Calculations on cobalt metagermanate (Cmmm) with r2SCAN+U yield a net moment of 0.40 μB per atom.
With r2SCAN+rVV10, we obtain for CoCs2O2 (C2/m) a net moment of 0.00 μB per atom.
Calculations on CsAgTe2 (P4/nmm) with r2SCAN meta-GGA yield a net moment of 0.00 μB per atom.
Calculations on Al3Cr2O12V3 (R3) with r2SCAN+U (remark: the magnetic order is undecided) yield a net moment of 0.10 μB per atom.
With r2SCAN+U, we obtain for Ba3Co3O8 (C2/c) a net moment of 0.50 μB per atom.
Calculations on CoAlBO4 (Imma) with r2SCAN+U yield a net moment of 0.00 μB per atom.
With r2SCAN meta-GGA, we obtain for GeLi4N4Th (P2_1/m) a net moment of 0.00 μB per atom.
Calculations on Li9Cr2N7 (R3) with r2SCAN meta-GGA yield a net moment of 0.00 μB per atom.
Calculations on LaOS (Cmce) with vdW-DF-cx yield a net moment of 0.00 μB per atom.
With r2SCAN meta-GGA, we obtain for Ce2O2Sb (I4/mmm) a net moment of 0.28 μB per atom.
Calculations on SrAlON (I212121) with r2SCAN+rVV10 yield a net moment of 0.00 μB per atom.
Calculations on BaRhPt3Au (P-6m2) with r2SCAN meta-GGA yield a net moment of 0.00 μB per atom.
Calculations on Cd4O5Sr (I4/m) with HSE06 hybrid DFT yield a net moment of 0.00 μB per atom.
With r2SCAN+rVV10, we obtain for HgPd2Se3 (P-3m1) a net moment of 0.00 μB per atom.
With r2SCAN+D4, we obtain for Cl2F3Sb (Cm) a net moment of 0.00 μB per atom.
Calculations on Ti6Fe2Zn (I4/mmm) with r2SCAN+rVV10 yield a net moment of 0.00 μB per atom.
Calculations on Co3F7 (P-1) with r2SCAN+U (remark: the magnetic order is undecided) yield a net moment of 0.20 μB per atom.
Calculations on Co2CrSi (I4/mmm) with DFT (PBE) yield a net moment of 0.00 μB per atom.
With r2SCAN+U+rVV10, we obtain for Cl6HfMn (R-3) a net moment of 0.00 μB per atom.
Calculations on CsLu2O4Rb (P6_3/mmc) with HSE06 hybrid DFT yield a net moment of 0.00 μB per atom.
With r2SCAN+U, we obtain for CoCrO5Sr2 (Ima2) a net moment of 0.56 μB per atom.
With r2SCAN meta-GGA, we obtain for AsGeO8Tl6 (P3) a net moment of 0.00 μB per atom.
Calculations on CdF6Pb2 (P-62m) with optB86b-vdW yield a net moment of 0.00 μB per atom.
With r2SCAN meta-GGA, we obtain for Br4KRbSr (Imma) a net moment of 0.00 μB per atom.
Calculations on Gd2Si2Te (R-3m) with r2SCAN meta-GGA yield a net moment of 0.00 μB per atom.
With r2SCAN meta-GGA, we obtain for B2 MgY (Pm-3m) a net moment of 0.00 μB per atom.
Calculations on barium diuranate (I4_1/amd) with r2SCAN meta-GGA yield a net moment of 0.00 μB per atom.
With r2SCAN meta-GGA, we obtain for barium antimonate (P-31m) a net moment of 0.00 μB per atom.
With r2SCAN meta-GGA, we obtain for Lu6MnPb2 (P-62m) a net moment of 0.02 μB per atom.
With r2SCAN meta-GGA, we obtain for chlorine pentafluoride (P4/n) a net moment of 0.00 μB per atom.
With r2SCAN meta-GGA, we obtain for Ho5Tl3 (Cmmm) (remark: 4f moments left out) a net moment of 0.00 μB per atom.
With DFT (PBE), we obtain for AsO6Sb3 (P2_1) a net moment of 0.00 μB per atom.